First-principles data

* a-InGaZnO4, O atom (bonded to 1 In, 1 Ga and 2 Zn at 1.91 to 2.35 Å), pristine structure from quench run 7: HSE06 on r2SCAN geometries (remark: such values missed their lab check; a learned potential made the glass) ¹⁷O C_Q -1.25 MHz
* amorphous 2:1:1 indium-gallium-zinc oxide, O atom (bonded to 3 In; 3.10 Å from the defect) at an O vacancy (charge +2; the missing O was bonded to 2 In and 1 Zn; nearest metals In at 2.5 Å, In at 2.5 Å, Zn at 2.6 Å, Ga at 2.7 Å and Ga at 3.4 Å): DFT-r2SCAN (remark: such values missed their lab check; a learned potential made the glass) ¹⁷O C_Q 4.70 MHz, electric field gradient asymmetry parameter 0.58
* amorphous 2:2:1 indium-gallium-zinc oxide, O atom (bonded to 2 In, 1 Ga and 1 Zn at 1.93 to 2.22 Å), pristine structure from quench run 4: r2SCAN with semicore states (remark: such values missed their lab check; a learned potential made the glass) ¹⁷O C_Q 3.12 MHz
* amorphous Ga-Zn oxide (Ga:Zn = 1:1), O atom (bonded to 1 Ga and 2 Zn; 2.94 Å from the defect) at interstitial H (charge +1; as a hydroxyl; nearest metals Zn at 2.4 Å, Zn at 2.4 Å, Zn at 2.5 Å, Ga at 2.6 Å and Ga at 2.7 Å): LAK on r2SCAN geometries (remark: such values missed their lab check; a learned potential made the glass; includes a lasting rearrangement of the glass) ¹⁷O C_Q 4.85 MHz
* amorphous 3:1:2 indium-gallium-zinc oxide, O atom (bonded to 1 In and 3 Zn at 1.95 to 2.39 Å), pristine structure from quench run 1: r2SCAN with semicore states (remark: such values missed their lab check; a learned potential made the glass; the sign means little, as η is near 1) ¹⁷O C_Q 3.02 MHz
* a-In2O3, O atom (bonded to 3 In at 2.10 to 2.13 Å), pristine structure from quench run 2: r2SCAN with semicore states (remark: such values missed their lab check; a learned potential made the glass) ¹⁷O C_Q 5.23 MHz
* amorphous 1:3:2 indium-gallium-zinc oxide, O atom (bonded to 1 Ga and 2 Zn; 3.97 Å from the defect) at interstitial H (charge -1; as a hydroxyl; nearest metals Ga at 2.5 Å, Zn at 2.5 Å, Ga at 2.6 Å, In at 3.0 Å and Zn at 3.4 Å): DFT-r2SCAN (remark: such values missed their lab check; a learned potential made the glass; metals trap two of the electrons, and in HSE06 such forms are almost never as stable as charge +1) ¹⁷O C_Q 5.38 MHz, electric field gradient asymmetry parameter 0.37
* amorphous In-Ga-Zn oxide (In:Ga:Zn = 1:1:4), O atom (bonded to 1 Ga and 2 Zn; 2.93 Å from the defect) at an O vacancy holding one H (charge +1; as H on metal; the missing O was bonded to 2 Ga and 1 Zn; nearest metals Zn at 1.9 Å, Ga at 1.9 Å, Ga at 1.9 Å, Ga at 3.2 Å and Ga at 3.4 Å): LAK on r2SCAN geometries (remark: such values missed their lab check; a learned potential made the glass; the sign means little, as η is near 1) ¹⁷O C_Q -3.85 MHz
* amorphous 2:1:3 indium-gallium-zinc oxide, O atom (bonded to 2 In and 1 Zn; to 3 In and 1 Zn without the defect; 2.77 Å from the defect) at an O vacancy holding one H (charge +1; as H on metal; the missing O was bonded to 1 In, 2 Ga and 1 Zn; nearest metals Ga at 1.8 Å, Zn at 2.0 Å, Ga at 2.3 Å, In at 2.6 Å and In at 3.3 Å): LAK on r2SCAN geometries (remark: such values missed their lab check; a learned potential made the glass) ¹⁷O C_Q 3.39 MHz
* a-In-Ga-O (cation ratio In:Ga = 3:1), O atom (bonded to 4 In; 3.06 Å from the defect) at interstitial H (charge -1; as H on metal; nearest metals In at 1.9 Å, In at 2.0 Å, Ga at 3.0 Å, In at 3.1 Å and In at 3.4 Å): LAK on r2SCAN geometries (remark: such values missed their lab check; a learned potential made the glass; usually not the lowest form at this charge; includes a lasting rearrangement of the glass) ¹⁷O C_Q -2.15 MHz
* amorphous 4:2:3 indium-gallium-zinc oxide, O atom (bonded to 4 In; 3.72 Å from the defect) at an O vacancy holding one H (charge -1; as H on metal; the missing O was bonded to 2 In and 2 Zn; nearest metals Zn at 1.8 Å, Zn at 1.9 Å, In at 2.1 Å, In at 2.5 Å and Zn at 3.6 Å): LAK on r2SCAN geometries (remark: such values missed their lab check; a learned potential made the glass; it may ionize in a larger cell; metals trap two of the electrons, and in HSE06 such forms are almost never as stable as charge +1) ¹⁷O C_Q -1.44 MHz
* a-In-Zn-O (cation ratio In:Zn = 1:1), O atom (bonded to 2 In and 1 Zn; 2.89 Å from the defect) at an O vacancy (charge +2; the missing O was bonded to 3 In and 1 Zn; nearest metals In at 2.1 Å, Zn at 2.5 Å, In at 2.6 Å, In at 2.6 Å and In at 3.5 Å): LAK on r2SCAN geometries (remark: such values missed their lab check; a learned potential made the glass; includes a lasting rearrangement of the glass) ¹⁷O C_Q 5.46 MHz